Calculated properties

Q: What does r²SCAN+D3(BJ) give for ZrSn4S4Se6 [P3m1]?
A: The volume is 24.8 Å³/atom.

Q: What does PET-OMat-S (machine-learned potential) give for NbFe2 [Fd-3m]?
A: The bulk modulus is 140 GPa.

Q: What does rVV10 give for C2H6N10O2 [P-1] (-1% biaxial strain in the (001) plane)?
A: The energy relative to the unstrained cell is 0.384 meV/atom and the mean in-plane stress, positive in tension is -0.734 GPa.

Task: estimate the HSE06 result for BaFe2Ga5 [Immm].
Answer: volume 20.0 Å³/atom